Computed values

Calculations on V_O + S near the interface of amorphous Al₂O₃ on beta-Ga₂O₃(2̄01) (1.1 Å into the amorphous Al2O3 from interface 1) with HSE06 (remark: one site in one model; a metastable level; includes a wider rearrangement of the stack; this method missed its lab check) yield a transition level above valence band of β-Ga2O3 (+2/+1) of 2.58 eV.